Calculations on the reaction Al(hfac)(CH3)* → Al(hfac)* + CH3* on Al-terminated θ-CuAl2(001) (hfac: hexafluoroacetylacetonate) with harmonic transition-state theory on r2SCAN+rVV10//rev-vdW-DF2 (remark: the same calculation in rev-vdW-DF2 missed its lab check on barriers) yield a decadic logarithm of the forward rate coefficient in s⁻¹ at 200 °C of -2.1, a decadic logarithm of the forward rate coefficient in s⁻¹ at 300 °C of 0.5, a decadic logarithm of the forward rate coefficient in s⁻¹ at 400 °C of 2.3 and a log10(k_rev/s⁻¹) at 300 °C, per site at unit coverages of 8.0.

With harmonic transition-state theory on r2SCAN+rVV10//rev-vdW-DF2, we obtain for the reaction N2H4* → 2 NH2* on Ru(0001) precovered with 1.9 (EtCp) per nm² (1.59 nm² cell) (remark: the same calculation in rev-vdW-DF2 missed its lab check on clean surfaces' barriers) a decadic logarithm of the forward rate coefficient in s⁻¹ at 200 °C of 10.2, a decadic logarithm of the forward rate coefficient in s⁻¹ at 300 °C of 10.7, a decadic logarithm of the forward rate coefficient in s⁻¹ at 400 °C of 11.1 and a log10(k_rev/s⁻¹) at 300 °C, per site at unit coverages of -6.9.

With harmonic transition-state theory on r2SCAN+rVV10//rev-vdW-DF2, we obtain for the reaction cyclo[CCCH2CH2CHCHCHCH2]* → cyclo[CCCH2CH2CCHCHCH2]* + H* on Rh(211) (remark: the same calculation in rev-vdW-DF2 missed its lab check on barriers; the slab's lower magnetic state isn't used) a decadic logarithm of the forward rate coefficient in s⁻¹ at 200 °C of 6.2, a decadic logarithm of the forward rate coefficient in s⁻¹ at 300 °C of 7.5, a decadic logarithm of the forward rate coefficient in s⁻¹ at 400 °C of 8.3 and a log10(k_rev/s⁻¹) at 300 °C, per site at unit coverages of 7.9.

Calculations on MoBr* dissociation to Mo* and Br* on the Mo(321) surface with harmonic transition-state theory on r2SCAN+rVV10//rev-vdW-DF2 (remark: the same calculation in rev-vdW-DF2 missed its lab check on barriers; no saddle, as the path falls straight to the products) yield a decadic logarithm of the forward rate coefficient in s⁻¹ at 200 °C of 11.2, a decadic logarithm of the forward rate coefficient in s⁻¹ at 300 °C of 11.4, a decadic logarithm of the forward rate coefficient in s⁻¹ at 400 °C of 11.5 and a log10(k_rev/s⁻¹) at 300 °C, per site at unit coverages of 11.3.

With harmonic transition-state theory on r2SCAN+rVV10//rev-vdW-DF2, we obtain for cleavage of a bond to H in SiHN(C(CH3)(NCH3))(CH3)* forming SiN(C(CH3)(NCH3))(CH3)* and H* on iridium (111) (remark: the same calculation in rev-vdW-DF2 missed its lab check on barriers) a decadic logarithm of the forward rate coefficient in s⁻¹ at 200 °C of 4.9, a decadic logarithm of the forward rate coefficient in s⁻¹ at 300 °C of 6.3, a decadic logarithm of the forward rate coefficient in s⁻¹ at 400 °C of 7.2 and a log10(k_rev/s⁻¹) at 300 °C, per site at unit coverages of 5.4.

With harmonic transition-state theory on optB88-vdW//rev-vdW-DF2, we obtain for the reaction MoOCl4* + SiH3* → MoOCl3* + SiH3Cl* on Si-terminated tetragonal MoSi2(112) (remark: the same calculation in rev-vdW-DF2 missed its lab check on barriers; the surface itself rearranges; the path may rise further; only an estimate, as no saddle converged) a log10 of the forward reaction rate per site in s⁻¹ at unit coverages and 200 °C of 5.1, a log10 of the forward reaction rate per site in s⁻¹ at unit coverages and 300 °C of 6.2 and a log10 of the forward reaction rate per site in s⁻¹ at unit coverages and 400 °C of 7.0.

With harmonic transition-state theory on optB88-vdW//rev-vdW-DF2, we obtain for the TiF_ads → Ti_ads + F_ads step on Si-terminated TiSi2(111) with the C54 structure (remark: the same calculation in rev-vdW-DF2 missed its lab check on barriers) a decadic logarithm of the forward rate coefficient in s⁻¹ at 200 °C of 1.4, a decadic logarithm of the forward rate coefficient in s⁻¹ at 300 °C of 3.3, a decadic logarithm of the forward rate coefficient in s⁻¹ at 400 °C of 4.6 and a log10(k_rev/s⁻¹) at 300 °C, per site at unit coverages of 12.4.

With harmonic transition-state theory on r2SCAN+rVV10//rev-vdW-DF2, we obtain for CH3C(CH)OH* → CH2C(CH)OH* + H* on Cu(111) (remark: the same calculation in rev-vdW-DF2 missed its lab check on barriers) a decadic logarithm of the forward rate coefficient in s⁻¹ at 200 °C of 0.6, a decadic logarithm of the forward rate coefficient in s⁻¹ at 300 °C of 2.6, a decadic logarithm of the forward rate coefficient in s⁻¹ at 400 °C of 4.1 and a log10(k_rev/s⁻¹) at 300 °C, per site at unit coverages of 5.8.

Calculations on TaHI4_ads → TaI4_ads + H_ads on aluminum-terminated Al3Ta(110) with harmonic transition-state theory on rev-vdW-DF2 (remark: this method missed its lab check on barriers) yield a decadic logarithm of the forward rate coefficient in s⁻¹ at 200 °C of 8.0, a decadic logarithm of the forward rate coefficient in s⁻¹ at 300 °C of 8.8, a decadic logarithm of the forward rate coefficient in s⁻¹ at 400 °C of 9.4 and a log10(k_rev/s⁻¹) at 300 °C, per site at unit coverages of 10.0.

Calculations on the reaction AlH3(N(CH3)3)* → AlH3* + N(CH3)3* on Al/Ni-terminated NiAl(110) precovered with 12.8 Al per nm² (supercell area of 0.94 nm²) with harmonic transition-state theory on r2SCAN+rVV10//rev-vdW-DF2 (remark: the same calculation in rev-vdW-DF2 missed its lab check on clean surfaces' barriers; only an estimate, as no saddle converged; may be too fast, as any rise to the separated fragments isn't counted) yield a decadic logarithm of the forward rate coefficient in s⁻¹ at 200 °C of 6.5, a decadic logarithm of the forward rate coefficient in s⁻¹ at 300 °C of 7.9, a decadic logarithm of the forward rate coefficient in s⁻¹ at 400 °C of 8.9 and a log10 of the reactive uptake coefficient per gas-surface collision at T = 300 °C of -0.1.

Calculations on the reaction CpH* → (Cp)* + H* on Si-terminated NbSi2(10-12) with harmonic transition-state theory on rev-vdW-DF2 (remark: this method missed its lab check on barriers; the surface itself rearranges) yield a decadic logarithm of the forward rate coefficient in s⁻¹ at 200 °C of 4.5, a decadic logarithm of the forward rate coefficient in s⁻¹ at 300 °C of 6.2, a decadic logarithm of the forward rate coefficient in s⁻¹ at 400 °C of 7.4, a log10(k_rev/s⁻¹) at 300 °C, per site at unit coverages of 4.6 and a log10 of the reactive uptake coefficient per gas-surface collision at T = 300 °C of -0.6.

With harmonic transition-state theory on r2SCAN+rVV10//rev-vdW-DF2, we obtain for the reaction MoO(OH)Cl2* + H* → MoOCl2* + H2O* on Mo/N-terminated β-Mo2N(001) (remark: the same calculation in rev-vdW-DF2 missed its lab check on barriers) a log10 of the forward reaction rate per site in s⁻¹ at unit coverages and 200 °C of -7.7, a log10 of the forward reaction rate per site in s⁻¹ at unit coverages and 300 °C of -3.9, a log10 of the forward reaction rate per site in s⁻¹ at unit coverages and 400 °C of -1.2 and a log10(k_rev/s⁻¹) at 300 °C, per site at unit coverages of 9.7.

Calculations on the reaction cyclo[CCCH2CHCCCHCH]* → cyclo[CCCHCHCCCHCH]* + H* on Al/Ir-terminated IrAl(110) with harmonic transition-state theory on RPBE//rev-vdW-DF2 yield a decadic logarithm of the forward rate coefficient in s⁻¹ at 200 °C of 2.0, a decadic logarithm of the forward rate coefficient in s⁻¹ at 300 °C of 4.0, a decadic logarithm of the forward rate coefficient in s⁻¹ at 400 °C of 5.4 and a log10(k_rev/s⁻¹) at 300 °C, per site at unit coverages of 1.7.